Simulation summary

| Crystal | Space group | System | Functional | Remark | Vertical emission energy if radiative (hole capture at charge -2) [eV] |
|---|---|---|---|---|---|
| monoclinic hafnium oxide | P2$_1$/c | point defect $\mathrm{B_{i}}$, net spin 0 μB at charge -1 and 1 μB at charge -2 | DD-r²SCAN | a lower electronic state was found; one charge is never the lowest (negative U); the host also self-traps holes; such values missed their lab check | 3.98 |